According to optB88-vdW//rev-vdW-DF2, *Ir(C2H4) → *Ir + *C2H4 on Ir(100) (remark: the same calculation in rev-vdW-DF2 missed its lab check; an earlier saddle may be higher) has an activation energy from the adsorbed reactant of 0.69 eV. At the r²SCAN on HSE06 geometries level, Sr on Zr's site next to a vacancy of O in monoclinic ZrO2 (space group P21/c) (charge +1, spin 1/2, on the O site with 3 Zr at a mean 2.09 Å, about C1 symmetry, nucleus: O with 4 Zr at 2.17 to 2.27 Å, 2.82 Å from the atom with the most spin) (remark: this charge is never the stable one; in a test radical the isotropic part was over 25% off the all-electron value) shows an isotropic hyperfine interaction with the oxygen-17 nucleus of -5.04 MHz and a uniaxial hyperfine constant b of the oxygen-17 nucleus (A∥ = a + 2b) of -4.30 MHz. At the HSE level, Ge on Si's site next to Hf on Si's site in beta-Si3N4 (space group P63/m) (charge -1, spin 1/2, about C1 symmetry, nucleus: N with 3 Si at 1.72 to 1.76 Å, 3.18 Å from the atom with the most spin) (remark: this charge is never the stable one) shows an isotropic hyperfine parameter A_iso of ¹⁴N of 34.1 MHz, a nitrogen-14 anisotropic hyperfine parameter (A∥ − a)/2 of 1.81 MHz, a quadrupolar coupling constant CQ for nitrogen-14 of -2.09 MHz, a η_EFG of 0.25, a spin-up minus spin-down electron count in the atom's Voronoi cell of 0.064 electrons and an integrated s spin density inside the atomic PAW sphere of 0.010 electrons. At the r²SCAN level, an O vacancy holding one H (charge 0; as H on metal; the missing O was bonded to 1 In and 2 Ga; nearest metals Ga at 1.7 Å, In at 1.9 Å, Ga at 2.3 Å, Ga at 3.3 Å and In at 3.4 Å) in amorphous In-Ga-O with In:Ga = 1:5 (remark: not checked against measurements; a learned potential made the glass; this form is never the stable one in HSE06) shows a root-mean-square width of the entire electron spin resonance spectrum arising from indium, gallium and hydrogen hyperfine interactions of 124.9 mT, a second-moment width √M2 of the full In, Ga and H ESR hyperfine envelope omitting the nucleus with the largest share of M2 of 40.7 mT and a normalized participation ratio of the spin density (~180-atom cell) of 0.030. At the r²SCAN level, an O atom (bonded to 1 In and 3 Zn at 1.96 to 2.28 Å) in amorphous In-Zn-O with In:Zn = 1:2 (defect-free quenched configuration #6) (remark: such values missed their lab check; a learned potential made the glass) shows a C_Q (e²qQ/h) of ¹⁷O of -1.29 MHz and a quadrupolar asymmetry of 0.81. At the HSE06 ΔSCF level, an Al atom (bonded to 4 N at 1.87 to 1.91 Å; 2.3 Å from the defect's centre; 0.9 Å into the Al0.25Ga0.75N from the interface at the N face (000-1) of GaN) at interstitial H (charge +1; 2.3 Å into the Al0.25Ga0.75N from the interface at the N face (000-1) of GaN) in a stack of Al0.25Ga0.75N coherently grown on (0001)-oriented GaN (remark: atoms' shifts narrowly missed their lab check; one small model of the interface; the alloy is an ordered stand-in; the frozen core made Al's shifts 12% off in test molecules) shows an Al 2p binding energy minus its average over interior sites of the Al0.25Ga0.75N without the defect of 0.36 eV. According to LDA, polar orthorhombic (Pca21) ZrO2 with Sc on 6.25% of the cation sites and W on 3.12% of the cation sites (stress-free, one quasi-random Zr29Sc2WO64 cell, lowest unconstrained path found for polarization reversal in 32 formula units) (remark: not checked against measurements) has a transition-state energy for polarization switching, relative to the initial polar state of 31.3 meV per formula unit. At the DD-r²SCAN level, antimony replacing lanthanum in hexagonal La2O3 (net spin moment: 0 μB for charge 0, 1 μB for charge -1) (remark: one charge is never the lowest (negative U)) shows a (0/-1) CTL above the VBM of 5.06 eV and a (0/-1) CTL below the CBM of 0.97 eV. At the r²SCAN molecular dynamics level, the recoil ejection of AlCl from the surface of aluminum (110) (clean starting surface, added chlorine coverage 4.4 nm⁻²) (kick along the outward normal to the group fragment of 1 Al and 1 Cl as a whole with ligands that it shared with its neighbours, which has 7 Al-Al, 1 Al-Cl and 1 Cl-Al bonds to the surface and whose Al lies 2.12 Å below the highest atom, 0.90 nm² cell at 0 K, one trajectory after a recoil of 3.208 eV) shows a rise of the fragment of 1 Al and 1 Cl (at 186.82 fs) of 3.50 Å and a rise of the fragment of 1 Al and 1 Cl (at 241.36 fs) of 4.01 Å. At the DD-r²SCAN level, a substitutional niobium atom in Ge (ground-state configuration in each charge state) shows a lowest eigenvalue of the elastic dipole tensor in charge state 0 (positive for lattice expansion) of 3.8 eV, an intermediate eigenvalue of the elastic dipole tensor in charge state 0 (positive for lattice expansion) of 3.8 eV and a largest eigenvalue of the defect force-dipole tensor at charge 0 (positive when the defect expands the lattice) of 6.1 eV. At the rev-vdW-DF2//r²SCAN+rVV10 level, the ligand transfer F* + Hacac → acac* + HF, which hands acac to the added Ga atom (originally bonded to 6 F) on GaF3 (01-12) with one GaF3 unit added (lateral cell area of 2.01 nm²) (remark: r2SCAN+rVV10 missed its lab check on barriers; a bond has opened before the start, over an unknown barrier; a higher saddle may lie on the way; the barrier may be largely the molecule's release from another site; the product has a lower form) shows an overall barrier including desorption (largest rise from any state to a later one) of 1.33 eV. According to optB86b-vdW on r²SCAN geometries, an interstitial tungsten atom in titanium silicide TiSi (space group Pnma, no. 62) (remark: not checked against measurements; it pushes an atom of Si off its site) has a heat of solution of W from bulk tungsten of 5.64 eV.